Calculated properties

At the r2SCAN + T-matrix and Boltzmann transport level, F incorporated on the P sublattice (F_{P}) in B3 aluminium phosphide (charge state +2, off-center F, free-carrier scattering neglected, defect concentration 1×10²⁰ cm⁻³) (remark: this method missed its lab check on dopants that give free carriers) shows a lattice thermal conductivity at 300 K with defect scattering from the mass difference only of 97.8 W/m·K.

According to PBEsol (partly with r2SCAN force constants) + T-matrix and Boltzmann transport, Te incorporated on the C sublattice (Te_{C}) in 4H-carborundum (polytype 4H, cubic (k) C site, charge state +2, N_def = 1E20 cm^-3, direction-averaged, carrier scattering of phonons omitted) (remark: the same calculation in r2SCAN missed its lab check on dopants that give free carriers; from a small supercell, whose images affect the defect strongly) has a lattice thermal conductivity at 300 K with defect scattering from the mass difference only of 144 W/m·K.

According to r2SCAN + T-matrix and Boltzmann transport, Pb incorporated on the Ga sublattice (Pb_{Ga}) in zinc-blende gallium(III) arsenide [F-43m] (charge state +1, free-carrier scattering neglected, defect concentration 1 × 10²⁰ cm⁻³) (remark: this method missed its lab check on dopants that give free carriers) has a lattice thermal conductivity at 300 K with defect scattering from the mass difference only of 25.0 W/m·K.

At the HSE06 (partly with r2SCAN force constants) + T-matrix and Boltzmann transport level, P on O's site in α-Ga2O3 [R-3c] (charge -1, no free-carrier scattering, averaged over directions) (remark: the same calculation in r2SCAN missed its lab check on dopants that give free carriers; the defect's scattering is probably a little low) shows a phononic thermal conductivity at 300 K with 1 × 10¹⁷ defects per cubic centimeter of 14.7 W/m·K, a 300 K lattice thermal conductivity at a defect density of 1E18 cm-3 of 14.6 W/m·K, a lattice thermal conductivity at 300 K for a defect concentration of 1 × 10¹⁹ cm⁻³ of 14.2 W/m·K, a lattice thermal conductivity κL (300 K, 1e20 defects/cm³) of 11.4 W/m·K and a κL at 300 K with 1 × 10²¹ defects/cm³ of 6.24 W/m·K.

According to r2SCAN + T-matrix and Boltzmann transport, Ca incorporated on the Sn sublattice (Ca_{Sn}) in tetragonal rutile stannic oxide (defects of charge -2 at 1×10²⁰ cm⁻³, no scattering by free electrons or holes, mean over crystal directions) (remark: this method missed its lab check on dopants that give free carriers; the defect's scattering is probably a little low) has a lattice thermal conductivity at 300 K with defect scattering from force-constant changes only of 36.1 W/m·K.

At the r2SCAN + T-matrix and Boltzmann transport level, an As interstitial defect (As_{i}) in wurtzite aluminium nitride (charge state -1, free-carrier scattering neglected, directionally averaged) (remark: this method missed its lab check on dopants that give free carriers; the defect's scattering is probably a little low; rough, as it's largely extrapolated to long waves; rough, as an atom is too loosely held to be harmonic) shows a κL at 300 K with 1 × 10²¹ defects/cm³ of 15.8 W/m·K.

At the HSE06 (partly with r2SCAN force constants) + T-matrix and Boltzmann transport level, Ir at a substitutional site (Ir_{Si}) in diamond cubic elemental silicon [Fd-3m] (neutral charge state with 1 unpaired electron) (remark: the same calculation in r2SCAN missed its lab check; leaves out scattering by the defect's spin or reorientation; rough, as its electronic state depends on the k-points) shows a phononic thermal conductivity at 300 K with 1 × 10¹⁷ defects per cubic centimeter of 169 W/m·K, a 300 K lattice thermal conductivity at a defect density of 1E18 cm-3 of 150 W/m·K, a lattice thermal conductivity at 300 K for a defect concentration of 1 × 10¹⁹ cm⁻³ of 104 W/m·K and a lattice thermal conductivity κL (300 K, 1e20 defects/cm³) of 44.4 W/m·K.

At the HSE06 (partly with r2SCAN force constants) + T-matrix and Boltzmann transport level, a Fe interstitial defect (Fe_{i}) in cubic diamond (carbon) (q = -2, no scattering by free electrons or holes) (remark: the same calculation in r2SCAN missed its lab check on dopants that give free carriers; rough, as it's largely extrapolated to long waves; from a small supercell, whose images affect the defect strongly) shows a κL at 300 K with 1 × 10²¹ defects/cm³ of 154 W/m·K.

According to PBEsol (partly with r2SCAN force constants) + T-matrix and Boltzmann transport, C incorporated on the As sublattice (C_{As}) in zinc-blende boron monoarsenide (q = -1, no scattering by free electrons or holes) (remark: the same calculation in r2SCAN missed its lab check on dopants that give free carriers; from a small supercell, whose images affect the defect strongly) has a phononic thermal conductivity at 300 K with 1 × 10¹⁷ defects per cubic centimeter of 1240 W/m·K, a 300 K lattice thermal conductivity at a defect density of 1E18 cm-3 of 1120 W/m·K, a lattice thermal conductivity at 300 K for a defect concentration of 1 × 10¹⁹ cm⁻³ of 634 W/m·K, a lattice thermal conductivity κL (300 K, 1e20 defects/cm³) of 212 W/m·K and a κL at 300 K with 1 × 10²¹ defects/cm³ of 78.8 W/m·K.

According to PBEsol (partly with r2SCAN force constants) + T-matrix and Boltzmann transport, Zn incorporated on the In sublattice (Zn_{In}) in bixbyite indium sesquioxide [Ia-3] (In(C2) site, q = -1, without phonon-carrier scattering, n_def = 1e20 cm⁻³) (remark: the same calculation in r2SCAN missed its lab check on dopants that give free carriers; the defect's scattering is probably a little low) has a LTC at 300 K with a 20 nm boundary MFP of 3.52 W/m·K, a LTC at 300 K with a 100 nm boundary MFP of 5.88 W/m·K and a LTC at 300 K with a 1000 nm boundary MFP of 9.86 W/m·K.

At the HSE06 (partly with r2SCAN force constants) + T-matrix and Boltzmann transport level, an As interstitial defect (As_{i}) in zinc-blende boron monophosphide (q = -1, no scattering by free electrons or holes) (remark: the same calculation in r2SCAN missed its lab check on dopants that give free carriers; rough, as it's largely extrapolated to long waves; from a small supercell, whose images affect the defect strongly) shows a κL at 300 K with 1 × 10²¹ defects/cm³ of 45.9 W/m·K.

At the HSE06 (partly with r2SCAN force constants) + T-matrix and Boltzmann transport level, Au on Ga's site in ZnInGaO4 [R3m] (ordered model, neutral, 1e20 defects/cm³) (remark: the same calculation in r2SCAN missed its lab check; the real, disordered material conducts heat much less well) shows a 300 K lattice thermal conductivity k⊥c of 19.0 W/m·K and a κph(300 K) along c of 15.0 W/m·K.